Simulation summary

| crystal | case | theory | remark | nearest-neighbor Au-Te distance (charge state +1) [Å] | Au displacement from the ideal lattice site, charge state +1 [Å] | nearest-neighbor Au-Te distance (charge state 0) [Å] | Au displacement from the ideal lattice site, charge state 0 [Å] | nearest-neighbor Au-Te distance (charge state -2) [Å] | Au displacement from the ideal lattice site, charge state -2 [Å] |
|---|---|---|---|---|---|---|---|---|---|
| monoclinic As2Te3 | Au-for-As substitution (Au_As), at the 4i position with 6 Te nearest neighbours at 2.87 Å on average | r2SCAN+rVV10 | this charge state isn't settled | 2.65 | 0.17 | 2.65 | 0.12 | 2.60 | 1.38 |